With ωB97M-V//ωB97X-D3(BJ), we obtain for gaseous TiCl3(NMe2) (name: trichloro(dimethylamido)titanium) (remark: the ion is at best metastable) a ΔE_relax (cation, neutral geometry → cation geometry) of -0.62 eV.